Computed values

[HISS] near-interface C dangling bond (three C–Si back bonds) in polar-face 4H-SiC/SiO2 after Cl addition, depth 0.9 Å in the 4H-SiC, SiO2 on C-face (000-1), interface 2 (remark: one site in one model; the site was built around H, so may be tight; a lower structure may be missing; not checked against measurements): binding energy (positive if bound) relative to a free Cl atom (charge 0 before and after) = 2.24 eV, binding energy (positive if bound) relative to a free Cl atom (Fermi level at the VBM of 4H-SiC) = 2.24 eV, binding energy (positive if bound) relative to a free Cl atom (Fermi level at mid-gap of 4H-SiC) = 2.24 eV, binding energy (positive if bound) relative to a free Cl atom (Fermi level at the CBM of 4H-SiC) = 0.84 eV
[RPBE ΔSCF on r2SCAN+rVV10 geometries] bare Cu(111), F atom (in F3Ge; bonded to Ge, and to Cu of the surface; one of 2 alike) of reacted GeF4 (split into F3Ge (on Cu) and F (on Cu)), coverage 1.14 per nm² (remark: not checked against measurements; other products may be lower): core-level F 1s binding-energy shift (relative to F bonded to Ge in gaseous GeF4, after adding the adsorbate-free surface's work function) = -4.99 eV
[PBEsol ΔSCF on r2SCAN+rVV10 geometries] bare non-crystalline InGaZnO4, N atom (bonded to 2 C and Si, and to Ga of the surface; one of 2 alike) of intact adsorbed SiH(NMe2)3, adsorbed at a surface density of 0.86 × 10¹⁴ per cm² (remark: its lab check passed, but had no case like this; one small patch, and a learned potential made the glass; at best metastable, as a reacted form is lower; a bond of the surface opens): core-level N 1s binding energy (from the vacuum level of the adsorbate-free surface, calibrated to one measured line) = 405.10 eV
[optB88-vdW//rev-vdW-DF2] CH3CC* -> CH2CC* + H* on PtSi(011) with Si termination, in the b < a < c setting (remark: not checked against measurements): reaction energy (each species adsorbed separately) = -0.24 eV
[r²SCAN] CuAl2 (I4/mcm), O interstitial, energetically preferred site, O with 4 neighboring Al: vibrational energy ħω of O in the fixed host (lowest of three modes) = 48 meV, vibrational energy ħω of O in the fixed host (middle of three modes) = 55 meV, vibrational energy ħω of O in the fixed host (highest of three modes) = 55 meV
[RPBE//r2SCAN+rVV10] 2×2 adatom structure of clean Si(111), reaction AsH3(g) → AsH2* + H* (dissociative adsorption; AsH2 goes to the Si adatom and H to the Si rest atom) at an adatom and the nearest rest atom (bare Si and bare Si), cell cross-section 1.54 nm² parallel to the surface (remark: not checked against measurements): adsorption energy before reaction (negative if bound) = -0.01 eV, reaction energy (from the separated reactants to the product) = -1.68 eV
[r2SCAN+rVV10] AlCl3 on H-terminated diamond(100)-(2×1), one H per dimer atom, non-dissociative adsorption, θ = 0.99 nm⁻²: net Bader charge on the adsorbate = -0.01 e, vacuum level shift on adsorption = 0.49 eV
[scalar-relativistic r2SCAN] isolated neutral Lu–Au diatomic system, lowest of the calculated electronic states: highest occupied orbital energy (1.6 Å apart) = -3.61 eV, highest occupied orbital energy (1.8 Å apart) = -3.72 eV, highest occupied orbital energy (2 Å apart) = -3.87 eV, highest occupied orbital energy (2.2 Å apart) = -4.04 eV
[GGA-PBEsol] TiN (Fm-3m), randomly placed Cl atoms on N sites, 2.9 per 100 lattice sites, or 6% of the N sites: density = 5.42 g/cm³, volume change from the perfect crystal with as many sites (uncertain by 0.5 points or more) = 3.5 %
[ωB97M-V//ωB97X-D3(BJ)] the gas-phase ion-pair formation e⁻ + RuBr(CO)3 → Ru(CO)3⁺ + Br⁻ + e⁻ (remark: not checked against measurements): thermochemical threshold energy at 0 K = 7.04 eV
[r2SCAN on HSE06 geometries] tetragonal SrTiO3 (I4/mcm), missing Ti atom, charge -1, spin 1/2, about C1 symmetry, nucleus: Sr with 12 O at 2.50 to 2.94 Å, 2.5 Å from the atom with the most spin (remark: this charge is never the stable one; the state is in doubt; some of the distortion may be the host's own): net spin on the atom (in its Voronoi cell) = 0.000 electrons
[GGA-PBEsol] gadolinium–titanium co-doped tetragonal ZrO2 (P42/nmc), on 6.25% and 3.12% of cation sites respectively, with 1.56% of O sites vacant as compensation, zero pressure, one Zr29Gd2TiO63 SQS (remark: not checked against measurements): shortest edge of the pseudocubic cell = 5.093 Å, middle edge of the pseudocubic cell = 5.093 Å, longest edge of the pseudocubic cell = 5.155 Å
[detailed balance with unit sticking on rev-vdW-DF2] SiH3Br adsorbed on Si-terminated C49-TiSi2(021) (axes a < c < b) (remark: this method missed its lab check on binding energies; some starts fell apart, so it may be short-lived): log10 of the desorption rate constant in s⁻¹ (200 °C) = 13.0, log10 of the desorption rate constant in s⁻¹ (300 °C) = 13.4, log10 of the desorption rate constant in s⁻¹ (400 °C) = 13.8
[HSE] ScAl7N8 (Cm), Sb on the Sc site, alloy with ordered site occupancies (remark: a further charge may be stable): highest stable charge = 2 e, lowest stable charge = -2 e
[PBEsol ΔSCF on r2SCAN+rVV10 geometries] pristine (-111) facet of m-ZrO2, Zr atom (in C6H18N3Zr; bonded to 3 N, and to 3 O of the surface) of reacted Zr(NMe2)4 (split into C6H18N3Zr (on O and Zr) and C2H6N (on Zr)), adsorbed at a surface density of 0.75 × 10¹⁴ per cm² (remark: not checked against measurements; other products may be lower; less sure for a transition metal in a compound): core-level Zr 3d5/2 binding-energy shift (relative to Zr bonded to 4 N in gaseous Zr(NMe2)4) = 0.93 eV
[PBE0-D3(BJ)/SMD//B3LYP-D4] the aqueous oxidation of the Ga-P bond of Ga(OH)2(H2O)-PH2 (a cluster model of GaP) by H2O2, 3 further explicit waters, etchant at 1 mol/L, multistep oxidation (remark: this method missed its lab check; in ωB97M-V/SMD it lies below a neighboring minimum, so is no barrier from that side; includes the metal's uptake of water; the metal may hold too few waters): Gibbs energy of the third transition state relative to the separated reactants (Ga-P breaks, 25 °C) = -306.3 kJ/mol
[ωB97X-D3(BJ)] gaseous WH2Cl3, name: trichlorodihydridotungsten (remark: a structure keeps a stray imaginary mode): zero-point energy = 0.503 eV, highest harmonic wavenumber = 2154 cm-1
[HSE] silicon on hafnium's site in a stack of monoclinic HfO2(001) sandwiched between TaN(001) electrodes, at interface 1, 2.5 Å away from the last atomic plane of the electrode, bonded to 1×N and 6×O, 7.5×10¹³ cm⁻² (remark: one site in one model): number of Bader electrons that the electrode gains from the defect = 0.12, Bader charge of the Si atom = 3.20 e
[r2SCAN-D4//PBE0-D3(BJ)] gas-phase reaction Al(OEt)3 + NH3 → Al(NH2)(OEt)2 + EtOH (remark: not checked against measurements; the saddle lies below the separated products; the reactants first form a complex; the barrier from the reactants' complex may be much higher): activation enthalpy at 298 K (one step, from separated reactants) = -46.7 kJ/mol
[LAK + Boltzmann transport with a constant mean free path] LiPt2 (Fd-3m), r2SCAN structure (remark: not checked against measurements): transverse orbital magnetoresistance Δρ/ρ (averaged over three axes, with field times mean free path at 100 T nm) = 1.4 %, transverse orbital magnetoresistance Δρ/ρ (averaged over three axes, with field times mean free path at 1000 T nm) = 37 %, longitudinal orbital magnetoresistance Δρ/ρ (averaged over three axes, with field times mean free path at 100 T nm) = 0.67 %, longitudinal orbital magnetoresistance Δρ/ρ (averaged over three axes, with field times mean free path at 1000 T nm) = 14 %
[HSE] HfO2 (monoclinic, (001) orientation) on SiO2 (amorphous), O atom (bonded to 1 Si at 1.65 Å and 2 Hf at 2.11 to 2.44 Å; 1.5 Å from the defect's centre; 0.3 Å into the monoclinic HfO2 from the interface) at an O vacancy (charge +2; 1.8 Å into the monoclinic HfO2 from the interface) in a stack (remark: one small model of the interface; atoms move off their sites): intrinsic-atomic-orbital (IAO) charge of O (ground state) = -0.88 e
[r²SCAN] N-doped amorphous In-Ga-O (one N_O, In:Ga = 2:1), E_F = CBM, chemical-potential references ½N2, ½O2 (remark: a learned potential made the glass; not checked against measurements, and a related check on crystals missed): standard deviation over sites of the formation energy (charge +1) = 0.56 eV, standard deviation over sites of the formation energy (charge -1) = 0.21 eV
[ωB97X-D3(BJ)] gaseous TiI3⁻, triplet, anion of: titanium triiodide: zero-point energy = 0.051 eV
[harmonic transition-state theory on RPBE//rev-vdW-DF2] the reaction SiHC(CH3)(NCH3)2* → Me-amd* + SiH* on Ir(111), Me-amd: N,N'-dimethylacetamidinate (remark: no saddle, as the path falls straight to the products; a reactant or product has no intact minimum): log10 of the backward rate constant in s⁻¹ (300 °C, per site at unit coverages) = -7.0
[ωB97M-V//ωB97X-D3(BJ)] gaseous Fe(allyl)2, name: bis(allyl)iron (remark: not checked against measurements; a ground state's spin is unsure): adiabatic electron affinity = 0.36 eV, anion vertical detachment energy = 1.35 eV
[r²SCAN] diamond-cubic Ge (Fd-3m), Al on Ge's site next to interstitial H, at the measured lattice, charge 0, atom: Al with 1 H at 1.69 Å and 3 Ge at 2.41 to 2.43 Å, part of the defect: Bader charge of Al (ground state) = 1.87 e
[r2SCAN with HSE06 band edges] cubic BN, Ga on the B site, atoms exchanged with reservoirs of the pure elements (remark: not converged with the cell's size; not checked against measurements): formation energy with Fermi level in mid gap = 4.71 eV, most stable charge with Fermi level in mid gap = 0.00 e
[r2SCAN+rVV10] TiO2:Y (rutile, 2 Y_Ti + 1 V_O in 24 f.u.), stress-free P1 structure, lowest-energy arrangement identified (remark: not checked against measurements; the rutile cell can't hold a distortion that may lower it): mean bond length of Ti = 1.936 Å, shortest bond of Ti = 1.758 Å, effective coordination number of Ti = 5.5, largest displacement of Ti from its ideal site = 0.41 Å, mean bond length of Y = 2.220 Å, shortest bond of Y = 2.178 Å
[r²SCAN] 3C-SiC, missing C atom, ground-state configuration in each charge state (remark: not checked against measurements): relaxation volume (charge +1, Fermi level at the valence band top) = -1.0 Å³, relaxation volume (charge +1, Fermi level at the conduction band bottom) = -1.4 Å³, slope of the formation energy with tensile biaxial strain in the (001) plane (charge +1, Fermi level at the valence band top, minimum over orientations) = -38 meV/%, slope of the formation energy with tensile biaxial strain in the (001) plane (charge +1, Fermi level at the valence band top, maximum over orientations) = 133 meV/%, slope of the formation energy with tensile strain under uniaxial stress along [110] (charge +1, Fermi level at the valence band top, minimum over orientations) = -20 meV/%, slope of the formation energy with tensile strain under uniaxial stress along [110] (charge +1, Fermi level at the valence band top, maximum over orientations) = 70 meV/%
[vdW-DF2] CF2 adsorbed on the clean Mo(110) surface, coverage 0.89 per nm², reacted: split into CF (on Mo) and F (on Mo), 1 C-F bond opened (remark: the same calculation in r2SCAN+rVV10 missed its lab check; other products may be lower): reactive adsorption energy from the gas (negative if exothermic) = -4.49 eV
[r2SCAN+rVV10] a-SiO2 with F at an areal density of 4.1 × 10¹⁴ cm⁻², etch step (*O)SiF3 + COF2(g) → *OCOF + SiF4(g) (COF2 breaking the last Si-O back bond; once the site has reacted with 1 HF), Si site with initial Si-F bond lengths of 1.56, 1.57 and 1.57 Å and Si-O of 1.61 Å, cleavage of the 1.61 Å bond, 1.45 nm² surface cell (remark: one patch of a glass that a learned potential made; one site of one small amorphous model; the surface is metastable, as it has a lower form): change in the cell's outward dipole (after the step, with any gaseous product gone, from the surface before the step) = 0.20 e Å
[RPBE//r2SCAN+rVV10] clean Si(001)-2x1, reaction P (adatom) + Si (top layer) → P (top layer) + Si (adatom) (incorporation of an adatom), cell cross-section 2.36 nm² parallel to the surface (remark: not checked against measurements): incorporation energy (negative if favourable) = -0.34 eV